Simulation summary

According to HSE, La on Al's site next to Si on Al's site in alpha-Al2O3 [R-3c] (in its lowest form at each charge) (remark: the pair may not be bound; the supercell may bias an open shell's anisotropy; not checked against measurements) has a transition level above the valence band top at a hydrostatic volume change of -1.5% (+2/+1) of 0.480 eV, a transition level above the valence band top at a hydrostatic volume change of +1.5% (+2/+1) of 0.535 eV, a transition level above the valence band top at -2% biaxial strain in the (001) plane (+2/+1) of 0.517 eV, a transition level above the valence band top at +2% biaxial strain in the (001) plane (+2/+1) of 0.309 eV, a transition level above the valence band top at -1% strain under uniaxial stress along [100] in the most favourable orientation (+2/+1) of 0.530 eV and a transition level above the valence band top at +1% strain under uniaxial stress along [100] in the most favourable orientation (+2/+1) of 0.502 eV. At the HSE level, Sc on Si's site next to a vacancy of C in 4H-SiC [P63mc] (in its lowest form at each charge) (remark: the spin is unsure; not checked against measurements) shows a transition level above the valence band top at a hydrostatic volume change of -1.5% (0/-1) of 2.003 eV, a transition level above the valence band top at a hydrostatic volume change of +1.5% (0/-1) of 2.008 eV, a transition level above the valence band top at -2% biaxial strain in the (001) plane (0/-1) of 1.767 eV, a transition level above the valence band top at +2% biaxial strain in the (001) plane (0/-1) of 2.060 eV, a transition level above the valence band top at -1% strain under uniaxial stress along [100] in the most favourable orientation (0/-1) of 1.884 eV and a transition level above the valence band top at +1% strain under uniaxial stress along [100] in the most favourable orientation (0/-1) of 1.987 eV.